Relaxed structures from a DFT study of the reaction PH3(g) → PH2* + H* (dissociative adsorption; PH2 goes to the Al rest atom and H to the Al adatom) at an adatom and the nearest rest atom (bare Al and bare Al) on clean AlN(0001)-2×2 with Al adatoms

They can include metastable forms, forms that only their symmetry keeps from distorting, and reference structures, such as a clean host or a free molecule. Many lattices were held, and may come from another functional. Learned potentials proposed many of the starting structures, and made any amorphous part.

A slab (51 Al, 3 B, 9 F, 12 H, 48 N and 1 P atoms), relaxed in r2SCAN+rVV10 with the first 45 atoms held:
124
Lattice="10.7519 0 0 -5.3759 9.3114 0 0 0 27.5" pbc="T T F"
F 3.006 1.156 6
F 8.248 2.026 6
F -0.502 3.026 6
F -2.37 4.259 6
F 2.872 5.129 6
F 4.874 6.13 6
F 3.006 7.363 6
F -2.504 8.233 6
F -0.502 9.234 6
B 3.584 0 6.457
B -1.792 3.104 6.457
B 3.584 6.208 6.457
H 8.96 0 6.987
H 0.896 1.552 6.987
H 6.272 1.552 6.987
H 3.584 3.104 6.987
H 0.896 4.656 6.987
H 6.272 4.656 6.987
H -1.792 6.208 6.987
H -4.48 7.76 6.987
H 0.896 7.76 6.987
N 3.584 0 7.997
N 8.96 0 7.997
N 0.896 1.552 7.997
N 6.272 1.552 7.997
N -1.792 3.104 7.997
N 3.584 3.104 7.997
N 0.896 4.656 7.997
N 6.272 4.656 7.997
N -1.792 6.208 7.997
N 3.584 6.208 7.997
N -4.48 7.76 7.997
N 0.896 7.76 7.997
Al 1.792 0 8.585
Al 7.168 0 8.585
Al -0.896 1.552 8.585
Al 4.48 1.552 8.585
Al 1.792 3.104 8.585
Al 7.168 3.104 8.585
Al -0.896 4.656 8.585
Al 4.48 4.656 8.585
Al -3.584 6.208 8.585
Al 1.792 6.208 8.585
Al -0.896 7.76 8.585
Al 4.48 7.76 8.585
N 1.783 0.004 10.468
N -0.887 1.546 10.468
N 4.483 1.559 10.471
N 1.791 3.101 10.462
N 7.161 3.107 10.471
N 4.488 4.648 10.471
N -0.892 4.662 10.471
N 1.782 6.21 10.47
N 7.166 6.206 10.464
N -0.889 7.755 10.471
N 4.485 7.767 10.471
N 1.792 9.309 10.464
Al 3.58 -0.001 11.073
Al 8.964 0.006 11.09
Al 0.896 1.551 11.108
Al 6.274 1.554 11.087
Al -1.79 3.099 11.073
Al 3.582 3.106 11.09
Al 0.899 4.654 11.09
Al 6.272 4.654 11.103
Al -1.791 6.21 11.087
Al 3.583 6.206 11.068
Al -4.477 7.765 11.09
Al 0.896 7.758 11.103
N 3.581 6.201 12.949
N 8.961 0.009 12.963
N 0.897 1.553 12.999
N 6.28 1.551 12.96
N 3.575 3.108 12.964
N 8.962 3.095 12.955
N 0.904 4.649 12.963
N 6.274 4.657 13
N -1.796 6.214 12.96
N -4.471 7.764 12.963
N 0.898 7.761 12.999
N -1.799 9.309 12.955
Al 7.181 0.014 13.588
Al 4.479 1.551 13.556
Al 9.853 1.553 13.613
Al 1.794 3.107 13.617
Al 7.182 3.09 13.583
Al -0.896 4.654 13.556
Al 4.462 4.654 13.582
Al -3.576 6.225 13.588
Al 1.801 6.191 13.582
Al -0.913 7.765 13.583
Al 4.48 7.758 13.556
Al -3.58 9.309 13.613
N 4.487 1.553 15.392
N -0.898 4.66 15.392
N 4.479 7.752 15.391
N 7.18 0.009 15.486
N 9.848 1.551 15.51
N 1.797 3.112 15.51
N 7.18 3.095 15.483
N 4.468 4.652 15.481
N -3.578 6.221 15.487
N 1.796 6.194 15.48
N -0.907 7.765 15.483
N -3.577 9.304 15.508
Al 6.273 4.656 15.927
Al 0.898 7.76 15.927
Al 3.601 0.026 16.148
Al 0.898 1.551 16.095
Al 6.26 1.552 16.138
Al -1.776 3.128 16.146
Al 3.6 3.08 16.144
Al 0.868 4.657 16.145
Al -1.782 6.197 16.137
Al 3.591 6.218 16.136
Al 6.245 7.76 16.145
Al 3.601 9.284 16.147
Al 4.533 1.558 17.953
Al -0.919 4.7 17.952
Al 4.457 7.712 17.952
P 0.901 1.551 18.536
H 1.544 0.468 19.168
H -0.36 1.533 19.166
H 1.514 2.654 19.165

A slab (51 Al, 3 B, 9 F, 12 H, 48 N and 1 P atoms), relaxed in r2SCAN+rVV10 with the first 45 atoms held:
124
Lattice="10.7519 0 0 -5.3759 9.3114 0 0 0 27.5" pbc="T T F"
F 3.006 1.156 6
F 8.248 2.026 6
F -0.502 3.026 6
F -2.37 4.259 6
F 2.872 5.129 6
F 4.874 6.13 6
F 3.006 7.363 6
F -2.504 8.233 6
F -0.502 9.234 6
B 3.584 0 6.457
B -1.792 3.104 6.457
B 3.584 6.208 6.457
H 8.96 0 6.987
H 0.896 1.552 6.987
H 6.272 1.552 6.987
H 3.584 3.104 6.987
H 0.896 4.656 6.987
H 6.272 4.656 6.987
H -1.792 6.208 6.987
H -4.48 7.76 6.987
H 0.896 7.76 6.987
N 3.584 0 7.997
N 8.96 0 7.997
N 0.896 1.552 7.997
N 6.272 1.552 7.997
N -1.792 3.104 7.997
N 3.584 3.104 7.997
N 0.896 4.656 7.997
N 6.272 4.656 7.997
N -1.792 6.208 7.997
N 3.584 6.208 7.997
N -4.48 7.76 7.997
N 0.896 7.76 7.997
Al 1.792 0 8.585
Al 7.168 0 8.585
Al -0.896 1.552 8.585
Al 4.48 1.552 8.585
Al 1.792 3.104 8.585
Al 7.168 3.104 8.585
Al -0.896 4.656 8.585
Al 4.48 4.656 8.585
Al -3.584 6.208 8.585
Al 1.792 6.208 8.585
Al -0.896 7.76 8.585
Al 4.48 7.76 8.585
N 1.781 0.004 10.465
N -0.892 1.546 10.469
N 4.486 1.559 10.474
N 1.789 3.1 10.459
N 7.164 3.106 10.472
N 4.49 4.649 10.471
N -0.895 4.659 10.473
N 1.78 6.21 10.471
N 7.167 6.207 10.464
N -0.886 7.754 10.471
N 4.482 7.772 10.471
N 1.794 9.308 10.465
Al 8.962 0.009 11.103
Al 0.89 1.549 11.104
Al 6.282 1.553 11.085
Al 3.578 3.107 11.086
Al 8.962 3.095 11.086
Al 0.895 4.653 11.087
Al 6.278 4.653 11.103
Al -1.789 6.21 11.085
Al 3.583 6.209 11.06
Al -4.479 7.766 11.087
Al 0.898 7.761 11.108
Al -1.799 9.308 11.067
N 3.583 6.203 12.938
N -1.805 9.306 12.948
N 8.956 0.015 12.984
N 6.293 1.549 12.957
N 0.886 1.551 12.987
N 3.568 3.111 12.962
N 8.96 3.088 12.975
N 0.897 4.646 12.957
N 6.285 4.654 13.003
N -1.791 6.217 12.955
N -4.477 7.765 12.956
N 0.903 7.765 13.012
Al 4.488 1.545 13.514
Al 1.782 0.003 13.61
Al 7.18 0.019 13.616
Al 1.771 3.098 13.605
Al 7.183 3.083 13.607
Al -0.9 4.655 13.563
Al 4.471 4.664 13.555
Al -3.569 6.236 13.578
Al 1.803 6.18 13.57
Al -0.915 7.766 13.583
Al 4.477 7.759 13.559
Al -0.89 1.552 13.654
N 4.506 1.561 15.344
N -0.909 4.66 15.394
N 4.461 7.747 15.388
N 7.154 0.013 15.545
N 1.785 3.097 15.495
N 7.161 3.088 15.532
N 4.485 4.651 15.456
N -3.566 6.239 15.469
N 1.802 6.167 15.462
N -0.9 7.773 15.483
N -3.6 9.306 15.488
N -0.89 1.549 15.563
Al 3.594 3.071 15.947
Al 6.288 4.69 15.902
Al 0.903 7.72 15.903
Al 3.578 0.039 16.112
Al 0.86 4.642 16.148
Al 3.59 6.209 16.14
Al 6.235 7.765 16.138
Al 0.923 1.542 16.227
Al 6.203 1.552 16.171
Al -1.77 3.129 16.185
Al -1.776 6.205 16.156
Al 3.606 9.278 16.187
H 3.816 3.006 17.577
Al -0.898 4.699 17.975
Al 4.469 7.683 17.964
Al 4.209 1.391 18.166
P 1.779 1.444 18.597
H 1.498 0.112 18.968
H 0.935 2.107 19.542

A slab (51 Al, 3 B, 9 F, 12 H, 48 N and 1 P atoms), relaxed in r2SCAN+rVV10 with the first 45 atoms held:
124
Lattice="10.7519 0 0 -5.3759 9.3114 0 0 0 27.5" pbc="T T F"
F 3.006 1.156 6
F 8.248 2.026 6
F -0.502 3.026 6
F -2.37 4.259 6
F 2.872 5.129 6
F 4.874 6.13 6
F 3.006 7.363 6
F -2.504 8.233 6
F -0.502 9.234 6
B 3.584 0 6.457
B -1.792 3.104 6.457
B 3.584 6.208 6.457
H 8.96 0 6.987
H 0.896 1.552 6.987
H 6.272 1.552 6.987
H 3.584 3.104 6.987
H 0.896 4.656 6.987
H 6.272 4.656 6.987
H -1.792 6.208 6.987
H -4.48 7.76 6.987
H 0.896 7.76 6.987
N 3.584 0 7.997
N 8.96 0 7.997
N 0.896 1.552 7.997
N 6.272 1.552 7.997
N -1.792 3.104 7.997
N 3.584 3.104 7.997
N 0.896 4.656 7.997
N 6.272 4.656 7.997
N -1.792 6.208 7.997
N 3.584 6.208 7.997
N -4.48 7.76 7.997
N 0.896 7.76 7.997
Al 1.792 0 8.585
Al 7.168 0 8.585
Al -0.896 1.552 8.585
Al 4.48 1.552 8.585
Al 1.792 3.104 8.585
Al 7.168 3.104 8.585
Al -0.896 4.656 8.585
Al 4.48 4.656 8.585
Al -3.584 6.208 8.585
Al 1.792 6.208 8.585
Al -0.896 7.76 8.585
Al 4.48 7.76 8.585
N 1.783 0.004 10.468
N -0.887 1.546 10.468
N 4.483 1.559 10.472
N 1.79 3.101 10.461
N 7.16 3.107 10.471
N 4.487 4.649 10.471
N -0.892 4.662 10.471
N 1.782 6.21 10.471
N 7.166 6.206 10.464
N -0.889 7.754 10.471
N 4.484 7.767 10.471
N 1.791 9.309 10.464
Al 8.964 0.006 11.091
Al 0.896 1.551 11.109
Al 6.274 1.553 11.087
Al 3.581 3.106 11.091
Al 8.961 3.099 11.073
Al 0.899 4.654 11.09
Al 6.271 4.654 11.104
Al -1.791 6.21 11.087
Al 3.583 6.206 11.069
Al -4.477 7.765 11.091
Al 0.896 7.758 11.104
Al -1.797 9.31 11.072
N 8.96 0.009 12.964
N 0.897 1.553 13
N 6.28 1.55 12.961
N 3.574 3.108 12.964
N 8.961 3.094 12.955
N 0.904 4.649 12.964
N 6.273 4.657 13.004
N -1.797 6.214 12.96
N 3.581 6.202 12.95
N -4.472 7.763 12.964
N 0.897 7.761 13.004
N -1.8 9.308 12.955
Al 7.181 0.014 13.59
Al 4.478 1.55 13.557
Al 9.852 1.553 13.615
Al 1.794 3.107 13.62
Al 7.182 3.089 13.584
Al -0.896 4.653 13.558
Al 4.461 4.654 13.583
Al -3.577 6.225 13.59
Al 1.801 6.19 13.585
Al -0.915 7.764 13.584
Al 4.48 7.759 13.558
Al -3.581 9.309 13.615
N 4.486 1.551 15.393
N -0.899 4.66 15.393
N 4.477 7.754 15.394
N 7.178 0.009 15.489
N 9.847 1.552 15.51
N 1.796 3.111 15.514
N 7.179 3.095 15.485
N 4.467 4.651 15.484
N -3.581 6.221 15.489
N 1.795 6.194 15.485
N -0.909 7.764 15.484
N -3.579 9.304 15.51
Al 6.272 4.655 15.925
Al 0.896 7.759 15.925
Al 0.896 1.551 16.099
Al 6.258 1.552 16.14
Al 3.599 3.078 16.149
Al -1.784 6.195 16.14
Al 3.591 6.22 16.14
Al 3.599 0.026 16.151
Al -1.776 3.129 16.151
Al 0.866 4.655 16.152
Al 6.242 7.76 16.151
Al 3.6 9.286 16.152
Al 4.534 1.554 17.958
Al -0.923 4.703 17.96
Al 4.453 7.712 17.959
P 0.896 1.551 18.541
H 1.527 0.458 19.17
H -0.365 1.552 19.171
H 1.529 2.643 19.169

A slab (51 Al, 3 B, 9 F, 12 H, 48 N and 1 P atoms), relaxed in r2SCAN+rVV10 with the first 45 atoms held:
124
Lattice="10.7519 0 0 -5.3759 9.3114 0 0 0 27.5" pbc="T T F"
F 3.006 1.156 6
F 8.248 2.026 6
F -0.502 3.026 6
F -2.37 4.259 6
F 2.872 5.129 6
F 4.874 6.13 6
F 3.006 7.363 6
F -2.504 8.233 6
F -0.502 9.234 6
B 3.584 0 6.457
B -1.792 3.104 6.457
B 3.584 6.208 6.457
H 8.96 0 6.987
H 0.896 1.552 6.987
H 6.272 1.552 6.987
H 3.584 3.104 6.987
H 0.896 4.656 6.987
H 6.272 4.656 6.987
H -1.792 6.208 6.987
H -4.48 7.76 6.987
H 0.896 7.76 6.987
N 3.584 0 7.997
N 8.96 0 7.997
N 0.896 1.552 7.997
N 6.272 1.552 7.997
N -1.792 3.104 7.997
N 3.584 3.104 7.997
N 0.896 4.656 7.997
N 6.272 4.656 7.997
N -1.792 6.208 7.997
N 3.584 6.208 7.997
N -4.48 7.76 7.997
N 0.896 7.76 7.997
Al 1.792 0 8.585
Al 7.168 0 8.585
Al -0.896 1.552 8.585
Al 4.48 1.552 8.585
Al 1.792 3.104 8.585
Al 7.168 3.104 8.585
Al -0.896 4.656 8.585
Al 4.48 4.656 8.585
Al -3.584 6.208 8.585
Al 1.792 6.208 8.585
Al -0.896 7.76 8.585
Al 4.48 7.76 8.585
N 1.779 0.004 10.468
N -0.889 1.546 10.473
N 4.484 1.56 10.469
N 1.788 3.101 10.461
N 7.16 3.11 10.469
N -0.893 4.663 10.472
N 4.49 4.653 10.469
N 1.784 6.211 10.473
N 7.166 6.205 10.466
N -0.886 7.751 10.468
N 4.484 7.766 10.472
N 1.792 9.306 10.461
Al 8.961 0.003 11.092
Al 0.895 1.551 11.108
Al 6.279 1.554 11.08
Al 3.582 3.112 11.081
Al 8.958 3.102 11.075
Al 0.898 4.658 11.091
Al 6.271 4.654 11.111
Al -1.791 6.211 11.091
Al 3.584 6.205 11.075
Al -4.478 7.762 11.091
Al 0.896 7.758 11.109
Al -1.795 9.306 11.059
N 6.289 1.55 12.945
N 3.574 3.119 12.945
N -1.799 9.3 12.933
N 8.956 0.006 12.966
N 0.898 1.554 13.011
N 8.955 3.099 12.959
N 0.903 4.655 12.966
N 6.271 4.655 13.016
N -1.797 6.215 12.965
N 3.582 6.201 12.959
N -4.472 7.76 12.966
N 0.896 7.762 13.011
Al 4.48 1.552 13.512
Al 7.175 0.019 13.601
Al 9.839 1.554 13.596
Al 1.805 3.12 13.602
Al 7.175 3.082 13.601
Al -0.897 4.656 13.565
Al 4.458 4.651 13.602
Al -3.575 6.224 13.6
Al 1.802 6.194 13.596
Al -0.917 7.768 13.596
Al 4.48 7.759 13.566
Al -3.566 9.298 13.597
N 4.482 1.559 15.317
N -0.899 4.658 15.401
N 4.482 7.76 15.402
N 7.17 0.019 15.503
N 9.842 1.554 15.499
N 1.806 3.115 15.504
N 7.167 3.08 15.51
N 4.46 4.642 15.51
N -3.577 6.221 15.502
N 1.8 6.196 15.499
N -0.915 7.773 15.498
N -3.564 9.302 15.499
Al 0.9 1.55 15.93
Al 6.271 4.653 15.924
Al 0.891 7.763 15.93
Al 3.629 0.077 16.178
Al 6.188 1.541 16.17
Al 3.617 3.027 16.17
Al -1.784 3.128 16.163
Al 0.871 4.653 16.161
Al -1.775 6.195 16.16
Al 3.6 6.227 16.164
Al 6.252 7.768 16.161
Al 3.593 9.29 16.16
Al -0.895 4.66 17.974
Al 4.481 7.763 17.974
Al 4.482 1.558 18.086
P 4.158 0.92 20.386
H -0.677 8.977 20.735
H 2.82 0.695 20.767
H 4.577 1.65 21.527

A slab (51 Al, 3 B, 9 F, 12 H, 48 N and 1 P atoms), relaxed in r2SCAN+rVV10 with the first 45 atoms held:
124
Lattice="10.7519 0 0 -5.3759 9.3114 0 0 0 27.5" pbc="T T F"
F 3.006 1.156 6
F 8.248 2.026 6
F -0.502 3.026 6
F -2.37 4.259 6
F 2.872 5.129 6
F 4.874 6.13 6
F 3.006 7.363 6
F -2.504 8.233 6
F -0.502 9.234 6
B 3.584 0 6.457
B -1.792 3.104 6.457
B 3.584 6.208 6.457
H 8.96 0 6.987
H 0.896 1.552 6.987
H 6.272 1.552 6.987
H 3.584 3.104 6.987
H 0.896 4.656 6.987
H 6.272 4.656 6.987
H -1.792 6.208 6.987
H -4.48 7.76 6.987
H 0.896 7.76 6.987
N 3.584 0 7.997
N 8.96 0 7.997
N 0.896 1.552 7.997
N 6.272 1.552 7.997
N -1.792 3.104 7.997
N 3.584 3.104 7.997
N 0.896 4.656 7.997
N 6.272 4.656 7.997
N -1.792 6.208 7.997
N 3.584 6.208 7.997
N -4.48 7.76 7.997
N 0.896 7.76 7.997
Al 1.792 0 8.585
Al 7.168 0 8.585
Al -0.896 1.552 8.585
Al 4.48 1.552 8.585
Al 1.792 3.104 8.585
Al 7.168 3.104 8.585
Al -0.896 4.656 8.585
Al 4.48 4.656 8.585
Al -3.584 6.208 8.585
Al 1.792 6.208 8.585
Al -0.896 7.76 8.585
Al 4.48 7.76 8.585
N 1.779 0.004 10.467
N -0.89 1.546 10.473
N 4.484 1.56 10.469
N 1.787 3.102 10.461
N 7.16 3.11 10.469
N -0.893 4.663 10.473
N 4.489 4.653 10.468
N 1.783 6.211 10.473
N 7.166 6.205 10.466
N -0.887 7.751 10.468
N 4.483 7.767 10.472
N 1.791 9.306 10.462
Al 8.96 0.003 11.093
Al 0.895 1.551 11.108
Al 6.279 1.554 11.081
Al 3.582 3.112 11.08
Al 8.957 3.102 11.075
Al 0.897 4.658 11.091
Al 6.271 4.654 11.11
Al -1.792 6.211 11.092
Al 3.583 6.206 11.075
Al -4.479 7.762 11.091
Al 0.895 7.758 11.109
Al -1.796 9.305 11.059
N 6.289 1.551 12.946
N 3.573 3.119 12.944
N -1.8 9.299 12.933
N 8.954 0.006 12.967
N 0.897 1.554 13.01
N 8.954 3.099 12.959
N 0.903 4.655 12.966
N 6.271 4.655 13.015
N -1.797 6.215 12.966
N 3.581 6.202 12.958
N -4.473 7.759 12.965
N 0.895 7.763 13.013
Al 4.479 1.551 13.511
Al 7.174 0.02 13.604
Al 9.839 1.554 13.596
Al 1.805 3.119 13.601
Al 7.174 3.083 13.601
Al -0.898 4.656 13.566
Al 4.457 4.652 13.599
Al -3.576 6.223 13.6
Al 1.801 6.194 13.596
Al -0.918 7.768 13.598
Al 4.479 7.758 13.566
Al -3.569 9.298 13.595
N 4.481 1.556 15.316
N -0.899 4.657 15.402
N 4.479 7.76 15.402
N 7.167 0.021 15.509
N 9.842 1.553 15.499
N 1.807 3.115 15.502
N 7.165 3.081 15.51
N 4.459 4.644 15.505
N -3.578 6.22 15.502
N 1.798 6.197 15.499
N -0.917 7.773 15.502
N -3.567 9.301 15.497
Al 0.901 1.55 15.934
Al 6.267 4.653 15.928
Al 0.89 7.763 15.931
Al 3.622 0.079 16.175
Al 6.184 1.548 16.167
Al 3.619 3.029 16.17
Al -1.784 3.127 16.163
Al 0.872 4.652 16.16
Al -1.776 6.193 16.162
Al 3.599 6.226 16.163
Al 6.25 7.767 16.159
Al 3.592 9.29 16.161
Al -0.894 4.656 17.974
Al 4.48 7.762 17.973
Al 4.471 1.559 18.085
P 3.952 1.315 20.434
H 3.489 0.044 20.829
H 2.881 2.093 20.924
H 4.865 1.539 21.493

A slab (51 Al, 3 B, 9 F, 12 H, 48 N and 1 P atoms), relaxed in r2SCAN+rVV10 with the first 45 atoms held:
124
Lattice="10.7519 0 0 -5.3759 9.3114 0 0 0 27.5" pbc="T T F"
F 3.006 1.156 6
F 8.248 2.026 6
F -0.502 3.026 6
F -2.37 4.259 6
F 2.872 5.129 6
F 4.874 6.13 6
F 3.006 7.363 6
F -2.504 8.233 6
F -0.502 9.234 6
B 3.584 0 6.457
B -1.792 3.104 6.457
B 3.584 6.208 6.457
H 8.96 0 6.987
H 0.896 1.552 6.987
H 6.272 1.552 6.987
H 3.584 3.104 6.987
H 0.896 4.656 6.987
H 6.272 4.656 6.987
H -1.792 6.208 6.987
H -4.48 7.76 6.987
H 0.896 7.76 6.987
N 3.584 0 7.997
N 8.96 0 7.997
N 0.896 1.552 7.997
N 6.272 1.552 7.997
N -1.792 3.104 7.997
N 3.584 3.104 7.997
N 0.896 4.656 7.997
N 6.272 4.656 7.997
N -1.792 6.208 7.997
N 3.584 6.208 7.997
N -4.48 7.76 7.997
N 0.896 7.76 7.997
Al 1.792 0 8.585
Al 7.168 0 8.585
Al -0.896 1.552 8.585
Al 4.48 1.552 8.585
Al 1.792 3.104 8.585
Al 7.168 3.104 8.585
Al -0.896 4.656 8.585
Al 4.48 4.656 8.585
Al -3.584 6.208 8.585
Al 1.792 6.208 8.585
Al -0.896 7.76 8.585
Al 4.48 7.76 8.585
N 1.781 0.004 10.464
N -0.893 1.546 10.468
N 4.486 1.559 10.475
N 1.789 3.1 10.459
N 7.163 3.107 10.472
N 4.49 4.649 10.472
N -0.895 4.659 10.472
N 1.781 6.21 10.471
N 7.166 6.206 10.463
N -0.886 7.754 10.47
N 4.482 7.772 10.471
N 1.794 9.308 10.465
Al 8.962 0.009 11.103
Al 0.889 1.549 11.103
Al 6.282 1.553 11.086
Al 3.578 3.107 11.086
Al 8.961 3.096 11.086
Al 0.895 4.653 11.087
Al 6.277 4.652 11.104
Al -1.789 6.21 11.085
Al 3.584 6.209 11.061
Al -4.479 7.766 11.088
Al 0.898 7.761 11.108
Al -1.799 9.307 11.068
N 3.583 6.203 12.939
N -1.805 9.306 12.947
N 8.956 0.015 12.985
N 6.293 1.549 12.958
N 0.886 1.551 12.985
N 3.568 3.111 12.962
N 8.96 3.089 12.975
N 0.897 4.647 12.957
N 6.285 4.654 13.006
N -1.791 6.217 12.954
N -4.476 7.764 12.956
N 0.903 7.765 13.011
Al 4.488 1.545 13.515
Al 1.783 0.004 13.612
Al 7.18 0.018 13.617
Al 1.771 3.097 13.605
Al 7.183 3.083 13.608
Al -0.9 4.655 13.563
Al 4.47 4.663 13.558
Al -3.569 6.236 13.58
Al 1.804 6.182 13.571
Al -0.914 7.766 13.584
Al 4.478 7.76 13.558
Al -0.89 1.552 13.655
N 4.506 1.563 15.344
N -0.907 4.664 15.395
N 4.464 7.749 15.389
N 7.154 0.014 15.548
N 1.785 3.097 15.493
N 7.161 3.089 15.536
N 4.484 4.651 15.46
N -3.565 6.24 15.473
N 1.805 6.17 15.464
N -0.9 7.775 15.482
N -3.597 9.309 15.489
N -0.89 1.551 15.564
Al 6.288 4.691 15.901
Al 0.902 7.721 15.905
Al 3.593 3.071 15.951
Al 3.581 0.042 16.12
Al 0.864 4.642 16.143
Al 3.593 6.212 16.139
Al 6.238 7.769 16.138
Al 0.923 1.543 16.232
Al 6.201 1.553 16.168
Al -1.767 3.131 16.188
Al -1.774 6.207 16.157
Al 3.607 9.28 16.188
H 3.803 3.006 17.579
Al -0.886 4.701 17.974
Al 4.472 7.686 17.962
Al 4.215 1.397 18.177
P 1.792 1.456 18.601
H 1.495 0.136 18.997
H 0.972 2.149 19.545

A slab (51 Al, 3 B, 9 F, 12 H, 48 N and 1 P atoms), relaxed in r2SCAN+rVV10 with the first 45 atoms held:
124
Lattice="10.7519 0 0 -5.3759 9.3114 0 0 0 27.5" pbc="T T F"
F 3.006 1.156 6
F 8.248 2.026 6
F -0.502 3.026 6
F -2.37 4.259 6
F 2.872 5.129 6
F 4.874 6.13 6
F 3.006 7.363 6
F -2.504 8.233 6
F -0.502 9.234 6
B 3.584 0 6.457
B -1.792 3.104 6.457
B 3.584 6.208 6.457
H 8.96 0 6.987
H 0.896 1.552 6.987
H 6.272 1.552 6.987
H 3.584 3.104 6.987
H 0.896 4.656 6.987
H 6.272 4.656 6.987
H -1.792 6.208 6.987
H -4.48 7.76 6.987
H 0.896 7.76 6.987
N 3.584 0 7.997
N 8.96 0 7.997
N 0.896 1.552 7.997
N 6.272 1.552 7.997
N -1.792 3.104 7.997
N 3.584 3.104 7.997
N 0.896 4.656 7.997
N 6.272 4.656 7.997
N -1.792 6.208 7.997
N 3.584 6.208 7.997
N -4.48 7.76 7.997
N 0.896 7.76 7.997
Al 1.792 0 8.585
Al 7.168 0 8.585
Al -0.896 1.552 8.585
Al 4.48 1.552 8.585
Al 1.792 3.104 8.585
Al 7.168 3.104 8.585
Al -0.896 4.656 8.585
Al 4.48 4.656 8.585
Al -3.584 6.208 8.585
Al 1.792 6.208 8.585
Al -0.896 7.76 8.585
Al 4.48 7.76 8.585
N 1.781 0.003 10.464
N -0.893 1.545 10.468
N 4.485 1.559 10.475
N 1.788 3.1 10.459
N 7.162 3.106 10.471
N 4.49 4.648 10.472
N -0.895 4.658 10.472
N 1.78 6.21 10.471
N 7.166 6.206 10.463
N -0.886 7.754 10.47
N 4.481 7.771 10.471
N 1.793 9.307 10.465
Al 8.961 0.009 11.104
Al 0.889 1.549 11.104
Al 6.281 1.552 11.085
Al 3.577 3.107 11.086
Al 8.961 3.095 11.086
Al 0.895 4.652 11.087
Al 6.277 4.652 11.103
Al -1.789 6.209 11.084
Al 3.584 6.208 11.062
Al -4.48 7.765 11.087
Al 0.898 7.761 11.108
Al -1.8 9.307 11.067
N 3.583 6.202 12.94
N -1.806 9.305 12.947
N 8.955 0.014 12.985
N 6.292 1.548 12.958
N 0.884 1.551 12.987
N 3.567 3.111 12.961
N 8.959 3.088 12.976
N 0.897 4.647 12.957
N 6.284 4.653 13.005
N -1.792 6.216 12.954
N -4.477 7.763 12.957
N 0.903 7.764 13.012
Al 4.487 1.545 13.515
Al 1.782 0.003 13.612
Al 7.179 0.018 13.618
Al 1.769 3.096 13.605
Al 7.181 3.082 13.608
Al -0.901 4.654 13.564
Al 4.469 4.662 13.557
Al -3.57 6.235 13.579
Al 1.803 6.181 13.571
Al -0.916 7.765 13.582
Al 4.477 7.759 13.56
Al -0.891 1.551 13.657
N 4.504 1.561 15.344
N -0.91 4.661 15.395
N 4.462 7.748 15.391
N 7.151 0.013 15.549
N 1.782 3.095 15.495
N 7.158 3.088 15.536
N 4.482 4.649 15.46
N -3.567 6.239 15.472
N 1.803 6.169 15.465
N -0.902 7.774 15.48
N -3.6 9.309 15.488
N -0.894 1.549 15.565
Al 6.286 4.69 15.901
Al 0.9 7.72 15.901
Al 3.59 3.068 15.951
Al 3.577 0.04 16.119
Al 0.86 4.641 16.146
Al 3.59 6.21 16.14
Al 6.238 7.768 16.139
Al 0.918 1.542 16.23
Al 6.197 1.551 16.172
Al -1.771 3.13 16.19
Al -1.777 6.206 16.155
Al 3.604 9.278 16.191
H 3.782 2.998 17.582
Al -0.893 4.703 17.975
Al 4.474 7.683 17.964
Al 4.192 1.388 18.182
P 1.766 1.467 18.609
H 1.439 0.166 19.043
H 0.965 2.209 19.528
